When orthorhombic CaCO3 (space group Pnma, orthorhombic) (+2% axial strain along [001] at fixed cross-section) is calculated with DFT (PBE), the avg. NN distance rNN is 1.519 angstrom, the shortest Ca nearest-neighbour distance is 2.401 angstrom and the maximum first-shell Ca–neighbour separation r_max is 2.417 angstrom. We ran DFT (PBE) on Ge3Si3N8 (space group Pm) (+1.5% biaxial strain in the (100) plane, other dimensions held) and found that its avg. NN distance rNN is 1.787 angstrom, its shortest Ge nearest-neighbour distance is 1.842 angstrom and its maximum first-shell Ge–neighbour separation r_max is 1.889 angstrom. We ran PBE+D3(BJ) on HfPtS2Se2 (space group C2/m) (on the lattice of TiPtS2Se2) and found that its avg. NN distance rNN is 2.472 angstrom and its ⟨d⟩ from the Hf site to its 6 NNs is 2.556 angstrom. When hexagonal PtAg (space group P-6m2, hexagonal) (+2.25% axial strain along [0001] at fixed cross-section) is calculated with DFT (PBEsol), the avg. NN distance rNN is 2.757 angstrom, the shortest Pt nearest-neighbour distance is 2.757 angstrom and the maximum first-shell Pt–neighbour separation r_max is 2.905 angstrom. When Sr2FeMoO6 (space group Fm-3m) (at 2 GPa) is calculated with DFT (PBEsol), the avg. NN distance rNN is 2.097 angstrom. When 51R-SiC (space group R3m, rhombohedral) (+4.5% (0001) biaxial strain, out-of-plane dimension fixed) is calculated with DFT (PBE), the avg. NN distance rNN is 1.916 angstrom, the shortest Si nearest-neighbour distance is 1.912 angstrom and the maximum first-shell Si–neighbour separation r_max is 1.968 angstrom. When tetragonal Ca2ZrTiO6 (space group I4/m, tetragonal) (at the lattice parameters of Sr2ZrTiO6) is calculated with DFT (PBE), the avg. NN distance rNN is 2.117 angstrom and the ⟨d⟩ from the Ca site to its 12 NNs is 2.871 angstrom. We ran r2SCAN meta-GGA on cubic Au3Cu (space group Pm-3m, cubic) (+2% axial strain along [001] at fixed cross-section) and found that its avg. NN distance rNN is 2.838 angstrom, its shortest Cu nearest-neighbour distance is 2.838 angstrom and its maximum first-shell Cu–neighbour separation r_max is 2.866 angstrom.